Calculated properties

When a free-standing 0.63 nm thick (110) film of PtAl2 [Fm-3m] (3 atomic layers) is calculated with PBEsol + non-self-consistent spin-orbit coupling on rescaled r²SCAN geometries, the density of states at the Fermi level is 0.532 states/(eV atom).
We ran PBEsol + non-self-consistent spin-orbit coupling on rescaled r²SCAN geometries on a substrate-free layer, 0.45 nm thick, parallel to the (0001) plane of Re (rhenium) [P63/mmc, hexagonal] (2-layer slab) and found that its density of states at the Fermi level is 1.19 states/(eV atom).
When a free-standing 1.01 nm diameter [100] nanowire of TaC [Fm-3m] (32 atoms per repeat, as Ta16C16) is calculated with PBEsol on rescaled r²SCAN geometries, the density of states at the Fermi level is 0.338 states/(eV atom).
When a free-standing 0.87 nm diameter [110] nanowire of Ni [Fm-3m] (14 atoms per repeat) is calculated with DFT-PBEsol, the density of states at the Fermi level is 2.03 states/(eV atom).
When a free-standing [001] nanowire (d = 1.3 nm) of HfSi2 (hafnium disilicide) [Cmcm, orthorhombic] (modeled as a periodic Hf10Si20 cell of 30 atoms) is calculated with PBEsol on rescaled r²SCAN geometries, the density of states at the Fermi level is 0.385 states/(eV atom).
When a free-standing [001] nanowire (d = 1.56 nm) of ZrSi2 (zirconium disilicide) [Cmcm, orthorhombic] (modeled as a periodic Zr14Si28 cell of 42 atoms) is calculated with RPBE on rescaled r²SCAN geometries (remark: partly reconstructed from the ideal cut), the density of states at the Fermi level is 0.545 states/(eV atom).
When Ti48Al12N40 with an amorphous structure (quenched from the melt) is calculated with DFT-PBEsol (remark: a learned potential made the glass), the N(EF) is 0.52 states/(eV atom).
When Sb randomly substituted for Cu in Cu (copper) [Fm-3m, cubic] (12.0 for every 100 atomic sites of the perfect crystal) is calculated with DFT-PBEsol (remark: the lattice partly rebuilt itself on relaxing; a cell changed shape, which a film might not allow), the density of states at the Fermi level is 0.30 states/(eV atom).
When Pt randomly substituted for W in W (tungsten) [Im-3m, cubic] (12.0 for every 100 atomic sites of the perfect crystal) is calculated with LDA on PBEsol geometries, the density of states at the Fermi level is 0.64 states/(eV atom).